| crystal | system | theory | remark | result |
|---|---|---|---|---|
| transition state in the aqueous cleavage of the Si-N bond of Si(CH3)3-NHSiH3 (a cluster model of SiCN) by H3PO4 | 3 further explicit waters, etchant at 1 mol/L, direct path with no adduct; at this point: Si-O forms and Si-N breaks | ωB97M-V/SMD//B3LYP-D4 | - | Si-N Wiberg bond order (bond to the leaving group) 0.47; intrinsic atomic orbital charge on the central Si 1.47 e; intrinsic atomic orbital charge on the leaving N -0.92 e; Si-O Wiberg bond order (forming bond) 0.18 |
| Mo–NO bond cleavage in adsorbed Mo(NO), giving Mo* + NO*, on Mo(111) | - | harmonic transition-state theory on r2SCAN+rVV10//rev-vdW-DF2 | the same calculation in rev-vdW-DF2 missed its lab check on barriers; only an estimate, as no saddle converged | log10 of the forward rate constant in s⁻¹ (200 °C) 8.8; log10 of the forward rate constant in s⁻¹ (300 °C) 9.6; log10 of the forward rate constant in s⁻¹ (400 °C) 10.1; log10 of the backward rate constant in s⁻¹ (300 °C, per site at unit coverages) 8.1 |